| Crystal | Symmetry | Case | Functional | Remark | Result |
|---|---|---|---|---|---|
| freestanding (100)-oriented antipolar Pbca HfO₂ thin film with a thickness of 6 cation layers | - | H₂O adsorbed on both surfaces at 1 per 26 Å² each, indexed to lattice parameters 10.0, 5.2 and 5.0 Å | LDA on r2SCAN+rVV10 geometries | not checked against measurements | E − E_ref (ref.: bulk monoclinic P21/c with isolated H₂O at 0 K) 236.2 meV per cation; ΔE_bulk of the parent phase relative to the m-phase (P21/c) 28.9 meV per cation |
| InGaZnO₄ (amorphous, initially bare) after O → S substitution at 3.4 nm⁻² | - | simulation cell with a 1.16 nm² cross-section parallel to the surface | r2SCAN+rVV10 | from a provisional projection; one patch of a glass that a learned potential made | pre-modification mean ICOHP of the back bonds to O that survive, at surface In that becomes bonded to 2 added S -3.42 eV; avg. ICOHP (In–O back bonds, intact), after modification, surface In bound to 2 added S -3.43 eV |
| aqueous cleavage of the Si-O bond of Si(OSi(OH)3)2F-OSi(OH)3 (a cluster model of SiO2) by HF2⁻ | - | associative attack at 1 molar etchant, with 3 more water molecules included explicitly | r2SCAN-D4/SMD//B3LYP-D4 | this method missed its lab check | G(product complex) − G(separated reactants) at 25 °C -9.9 kJ/mol |
| dimolybdenum nitride | I4₁/amd | neutral Mo vacancy (V(Mo)) | PBEsol on r2SCAN geometries | not checked against measurements; the host's order may not be its lowest; the perfect host can distort, which makes this less sure | E_form vs. elemental bulk Mo 0.74 eV |
| α-cristobalite SiO2(101) with 4.9 single silanols per nm² | - | Hf atom (in C7H20HfN3; bonded to 3 N, and to 2 O of the surface) of the adsorbed product of the step O-Hf(NEtMe)3* + MeNH2 → O-Hf(NHMe)(NEtMe)2* + HNEtMe (earlier: Hf(NEtMe)4 binds at O-H and loses NEtMe as HNEtMe), coverage 0.61 per nm² | PBEsol ΔSCF on r2SCAN+rVV10 geometries | its lab check passed, but had no case like this; its calibration, in a metal, may not carry over; the product may have lower forms; less sure for a transition metal in a compound | BE(Hf 4f7/2) relative to E_vac of the surface prior to adsorption (single-line experimental calibration) 20.67 eV |
| the reaction Cu(CF3C(O)CC(CF3)O)* → Cu* + CF3C(O)CC(CF3)O* on Cu(111) | - | - | rev-vdW-DF2 | this method puts whole depositions too far uphill | reaction energy at infinite separation of the adsorbed species 0.17 eV |
| HF₂⁻-mediated B–O bond scission in the B₂O₃ model cluster B(OH)₂-OB(OH)₂ in water | - | associative attack at 1 molar etchant, with 3 more water molecules included explicitly | PBE0-D3(BJ)/SMD//B3LYP-D4 | this method missed its lab check | complexation free energy at 25 °C (reactant complex minus separated reactants) 8.0 kJ/mol; relative Gibbs energy of TS1 (B-F bond forming and H transfer, 25 °C, separated reactants taken as zero) 49.8 kJ/mol; free energy ΔG of the reaction intermediate referenced to infinitely separated reactants (adduct, 25 °C) 13.0 kJ/mol; Gibbs free energy of TS2 (B–O bond cleavage with H transfer) relative to the separated reactants at 25 °C 43.6 kJ/mol; G(product complex) − G(separated reactants) at 25 °C -5.7 kJ/mol |
| β-Si₃N₄(0001) terminated with 6.0 NH₂ and 6.0 NH groups per nm² | - | reaction N-AlMe2* + NH3 + NH3 → N-AlMe(NH2)* + CH4 + NH3 (co-reactant's ligand exchange; following N-H* + AlMe3 → N-AlMe2* + CH4; the grafted Al is bonded to one N and two NH2 of the surface), cell cross-section 1.50 nm² parallel to the surface | RPBE//r2SCAN+rVV10 | not checked against measurements | joint adsorption energy of the two molecules in the pre-reaction state, bound if negative -0.18 eV; reaction energy from separated reactants to separated products, best site found -1.21 eV |
| ruthenium | P6₃/mmc | vacancy-mediated Mo diffusion, substitutional on the Ru site, paired with V_Ru | r²SCAN | this method missed its lab check on differences between solutes | diffusion activation energy at the equilibrium vacancy concentration 5.13 eV; Q at fixed vacancy concentration 2.31 eV |
| gaseous BCl3(SMe2) | - | name: trichloro(dimethyl sulfide)boron | binary-encounter-Bethe (BEB) theory on Hartree-Fock orbitals with an ωB97M-V threshold | not checked against measurements | 100 eV total electron ionisation (EI) cross-section 19.3 Å²; 200 eV total electron ionisation (EI) cross-section 14.9 Å²; 500 eV total electron ionisation (EI) cross-section 8.59 Å²; 1000 eV total electron ionisation (EI) cross-section 5.16 Å² |
| amorphous Ta₂O₅ with 4.7 OH/nm² | - | reaction Ru(tmm)(CO)3 → Ru(tmm)(CO)2* + CO (Ru(tmm)(CO)3 = tricarbonyl(trimethylenemethane)ruthenium) at a full inhibitor layer of acetylacetone (enol) (bound by Hacac + OH* → C5H7O2* + H2O; 3.1 per nm²), less one molecule per cell,, cell footprint 1.27 nm² | optB88-vdW//r2SCAN+rVV10 | not checked against measurements; one patch of a glass that a learned potential made; the slab has a lower form | ΔE_r for forming the adsorbed products from the non-interacting reactants 0.18 eV; reaction energy from the separated reactants to the separated products 0.42 eV |
| monoclinic (P21/c) ZrO2 with C on 3.12% of the cation sites | - | stress-free, one quasi-random Zr31CO64 cell | r²SCAN | not checked against measurements | minimum pseudocubic lattice parameter 5.171 Å; pseudocubic lattice parameter b_pc, with a_pc ≤ b_pc ≤ c_pc 5.206 Å; longest pseudocubic axis 5.342 Å |